Computed values

| Crystal | Symmetry | System | Functional | Result |
|---|---|---|---|---|
| BaPdF4 | I4/mcm | (112) surface, ending in F over 2 F, from the bulk band edges | HSE06 | electron affinity χ 3.86 eV |
| strontium hexafluorozirconate (SrZrF$_6$) | Cmme, orthorhombic | (111) facet, top layer F, then F and ZrF, from the bulk band edges | r2SCAN | ionization potential 9.44 eV |